DFT results

Ti2Ni3Bi3 (Cm) was studied in r2SCAN+rVV10, where its magnetization M equals 0.00 μ_B/atom.
Fe4 Ge1 P3 (#6) was studied in r2SCAN, where its magnetization M equals 0.00 μ_B/atom.